DFT results

Within TASK on r2SCAN+rVV10 geometries, HfS2 (P-3m1) with 4.17% of the Hf sites occupied by Nb (6.2×10²⁰ cm⁻³) (bulk layered crystal, periodic array of neutral dopants, at the undoped r2SCAN+rVV10 lattice, site symmetry 2/m, no spin-orbit coupling) (remark: not checked against measurements; another form is close in energy, and other methods may prefer it) is found to have a calculated mean energy of the second-lowest majority-spin Nb d level in the gap (above the valence band edge) of 1.55 eV, a calculated bottom of the second-lowest majority-spin Nb d level in the gap (above the valence band edge) of 1.46 eV, a calculated top of the second-lowest majority-spin Nb d level in the gap (above the valence band edge) of 1.59 eV, a filling of the second-lowest majority-spin Nb d level in the gap of 0.0 % and a share on Nb of the second-lowest majority-spin Nb d level in the gap of 61 %.